Computed values

DFT-PBEsol gives VZnGa2 in I-4m2 a cell length a of 3.627 angstrom, a c of 8.541 angstrom, a volumetric mass density of 7.561 g/cc, an avg. NN distance rNN of 2.565 angstrom and a shortest interatomic distance of 2.565 angstrom.